compound	space group	system	theory	remark	result
pyrochlore calcium pyrotantalate	-	Bi_Ca center, 1 in 8	DFT (r2SCAN)	doubtful: the moment doesn't fit the electron count, so bands are partly filled on this k-mesh	net μ_spin per cell 0.556 μ_B; maximum local spin moment 0.094 μ_B
ordered Rb0.5K2.5P	P3m1	Ge_P center (next to 8 K and 3 Rb), 1 in 6	DFT (r2SCAN)	-	net μ_spin per cell 1.04 μ_B
ordered Mg0.5Cd0.5Te	Pmm2	Bi_Te center (site 6 of 6), 8.33% Bi	DFT (PBEsol)	doubtful	net μ_spin per cell 0.333 μ_B; maximum local spin moment 0.093 μ_B
Ba2SrO3	Fddd	N_O center (site 1 of 2), 1 in 12	PBEsol+SOC	-	net μ_spin per cell 0.999 μ_B; maximum magnitude of the site-projected orbital moment 0.029 μ_B
Pb2VO2F5	P-1	Al_Pb center (site 1 of 2), 1 in 8	LDA+U	-	net μ_spin per cell 1 μ_B; maximum local spin moment 0.992 μ_B
indium niobate	P2/c	Fe_In center, 1 in 4	DFT (PBEsol)	-	net μ_spin per cell 5 μ_B; maximum local spin moment 3.844 μ_B
Rb4Zn2PbSn	Amm2	neutral Pb_Zn center, 32-atom cell	DFT (r2SCAN)	doubtful: the moment doesn't fit the electron count, so bands are partly filled on this k-mesh	net μ_spin per cell 1 μ_B; maximum local spin moment 0.197 μ_B
manganese(II,III) oxide	I4_1/a	neutral Va_Mn center (site 2 of 2), 28-atom cell	LDA+U	-	net μ_spin per cell 5.002 μ_B; maximum local spin moment 4.510 μ_B